Simulation summary

DFT (r2SCAN) gives Y4AuAsSe2 (P2/m) (+1.6% uniaxial strain along [010]) an a-axis lattice constant of 7.100 Å, a lattice constant b of 4.121 Å, a lattice parameter c of 7.200 Å, a mass per unit volume of 6.552 g/cc, an average nearest-neighbor distance of 2.899 Å and a shortest Au–neighbor distance in the first coordination shell of 2.897 Å.
MACE-MPA-0 (machine-learned potential) gives monoclinic LiO2I (C2/c, #15) an enthalpy of formation of -0.94 eV/atom.
DFT (r2SCAN) gives InAl3N3As (Cm) (on the lattice of InAl3N3P) a calculated band-gap energy of 0.00 eV.
DFT-PBEsol predicts that orthorhombic ferrous selenate (FeSeO4) (Cmcm, #63) (remark: not the ground state; doubtful) has a minimum optical phonon frequency ω_min at the Γ point (imaginary modes negative) of -40.97 cm^-1.